Computed values

r2SCAN+SOC gives Pt3Cd in Pm-3m ((001) in-plane biaxial strain of -0.8%) a volume per atom of 16 Å^3/atom. DFT-PBEsol gives MoW3O8 in Pm-3m an arithmetic mean of the Voigt and Reuss shear moduli of 171.5 GPa, a Young's modulus E in the Hill approximation of 433.8 GPa, a highest Γ-point phonon frequency of the simulation cell of 667.5 1/cm, a largest local magnetic moment (spin contribution) of 1.470 μ_B, a ν_VRH of 0.264 and a polycrystalline longitudinal elastic wave velocity v_l of 7.019 km/s.